Computed values

Calculations on the neutral V_Ni defect in Cu3Au-type Ni₃Pt (supercell of 32 atoms, under platinum-rich conditions) with PET-OMat-S (machine-learned potential) yield a defect formation enthalpy ΔH_f of 1.26 eV.
Calculations on wurtzite lithium bromide(101̄0) in P6₃mc, hexagonal (14.3 Å thick film) with PBE (remark: doubtful: it includes the strain energy of another functional's geometry) yield a specific surface energy of 0.16 J/m^2.
With r2SCAN, we obtain for beta-silicon nitride(0001) (5.9 Å thick film) a calculated bandgap of 2.78 eV. When bulk Si3N4 (amorphous) is measured, the band gap is 5.0 eV (stoichiometric).
With SevenNet-l3i5 (machine-learned potential), we obtain for the C_N defect (site 4 of 4) in AlGa₃N₄ in P3m1, trigonal (1 out of 16) a substitution energy of 2.76 eV.
With r2SCAN, we obtain for the B_C defect in 3C-silicon carbide (1 out of 16) (remark: doubtful) a total magnetic moment per cell of 0.077 Bohr magnetons and a largest atomic spin magnetic moment of 0.013 Bohr magnetons.
Calculations on WC-type tungsten mononitride(112̄0) (5.7 Å thick film) with r2SCAN yield an average distance from each atom to its closest neighbor of 2.106 angstrom, a distance between the top and bottom atomic planes of the slab of 4.128 angstrom and a shortest interatomic contact of 2.088 angstrom.
Calculations on Al substituting for Mo in 2H-MoSe2 in P63/mmc (under +3% of biaxial strain in the (0001) plane, 1 in 8) with LDA (remark: doubtful: it includes the strain energy of another functional's geometry) yield a substitution energy of 2.40 eV.
With PBE, we obtain for the Al_Fe defect (3-fold site) in ScBiFe₂O₆ in R3, rhombohedral (1 out of 8) a total magnetic moment per cell of 5 Bohr magnetons and a largest atomic spin magnetic moment of 3.779 Bohr magnetons.